Calculations on the recoil ejection of H2O from the surface of fluorinated monoclinic HfO2(001), with 7.6 bridging F per nm², then modified (added HF: 5.7 per nm²) (kick along the outward normal to the group H2O as a whole, which has 1 O-Hf bond to the surface and whose O lies 0.31 Å below the highest atom, 1.06 nm² cell at 0 K) with PBEsol on r2SCAN geometries (remark: not checked against measurements) yield an E_removal (neutral H₂O to infinite separation, unrelaxed) of 1.69 eV.